DFT results

The (110) surface of Ni2CuZn [Fm-3m] (6.1 Å film) was studied in DFT (PBEsol) (remark: doubtful: it includes the strain energy of another functional's geometry), where its surface formation energy equals 2.0 J/m². the Cd2SSe (11-20) surface [P3m1] (4.3 Å thick layer) was studied in HSE06@PBE, where its theoretical band gap equals 3.1 eV. Within r2SCAN meta-GGA, the NiCu3 (11-20) surface [R-3m] (5.0 Å thick layer) is found to have a magnetic moment of 0.1 μ_B/atom. Within DFT (PBE), Ta2VCN2 [Amm2] is found to have an average volume per atom of 11 Å³ per atom. Within DFT (PBEsol), the (11-20) surface of InGa3AlP5 [R3m] (7.8 Å film) is found to have a surface formation energy of 0.8 J/m². Within HSE06@PBE, a free-standing 2D crystal of Si3C5 [Cm] (1L) is found to have a theoretical minimum direct band gap of 2.134 eV. Within DFT (PBE), the Sc2VN3 (10-10) surface [P-3m1] (5.2 Å thick layer) is found to have a vacuum work function of 2.8 eV. Within r2SCAN meta-GGA, a neutral Sr vacancy in SrFe2HfO6 [R3] (40-atom cell) is found to have an average nearest-neighbor outward relaxation at the defect site of 0.033 Å and a maximum host-atom displacement of 0.279 Å. Within PET-MAD-S 1.6 (machine-learned potential), Si5C3Sn2 [Imm2] is found to have a max. Γ phonon freq. (computed cell) of 841.0 cm⁻¹. Within DFT (PBEsol), CaC2-II [C2/c] is found to have a theoretical minimum direct band gap of 2.422 eV. the CdTe (110) surface (6.9 Å thick layer) was studied in Stillinger-Weber (force field), where its surface formation energy equals 0.6 J/m². Within optB86b-vdW, a (001)-oriented film of Cu (ca. 11 Å thick, outermost copper exchanged for palladium) is found to have a theoretical band gap of 0.0 eV. In5GaAl4P10 [Pm] was studied in DFT (PBEsol) (remark: doubtful), where its effective mass of electrons equals 0.37 m₀. InGaSSe [P-6m2] was studied in rVV10, where its elastic stiffness coefficient c13 equals 12.85 GPa, its elastic stiffness coefficient c33 equals 41.01 GPa, its elastic stiffness coefficient c44 equals 8.29 GPa and its Poisson's ratio (Voigt–Reuss–Hill average) equals 0.279. Within r²SCAN+rVV10, TiAsCl [P3m1] is found to have a theoretical minimum direct band gap of 1.177 eV. Ba2SrSi6 [P-1] was studied in r2SCAN meta-GGA, where its DOS within ~0.4 eV of EF equals 0.249 states/eV per atom.